r2SCAN+rVV10//rev-vdW-DF2 predicts that the reaction Ru(PhEt)(chd)* → Ru(PhEt)* + chd* on Ru(0001) precovered with 10.1 H per nm² (1.59 nm² cell, PhEt: ethylbenzene, chd: 1,3-cyclohexadiene) (remark: the same calculation in rev-vdW-DF2 missed its lab check on clean surfaces' barriers; the search may have missed a lower arrangement of the layer; only an estimate, as no saddle converged) has a barrier height from the adsorbed reactant to the transition state of 3.96 eV and an apparent activation energy relative to the gas-phase reactant of 1.94 eV. RPBE//rev-vdW-DF2 gives the H-transfer step from adsorbed HCOO to the Mo(111) surface, HCOO* → CO₂* + H* (remark: the path may rise further; only an estimate, as no saddle converged) a barrier height from the adsorbed reactant to the transition state of 0.42 eV. optB88-vdW//rev-vdW-DF2 gives SiI₂CH₃(a) → SiICH₃(a) + I(a) on the Si-terminated (111) face of TiSi₂, Strukturbericht C54 (remark: the same calculation in rev-vdW-DF2 missed its lab check) a barrier height from the adsorbed reactant to the transition state of 0.10 eV.